Calculated properties

PtB (platinum monoboride) (#139)
functional: r2SCAN meta-GGA
ε′(633 nm): 11
ε″(633 nm): 14

Co2Ir (#191)
functional: r2SCAN meta-GGA
ε′(633 nm): -2.9
ε″(633 nm): 39